Computed values

[r2SCAN+rVV10] clean GaAs(001) β2(2×4), reaction Sb2(g) → Sb2* (adsorption of a growth species), 2.55 nm² cell (remark: not checked against measurements): adsorption energy E_ads (negative if bound) = -1.93 eV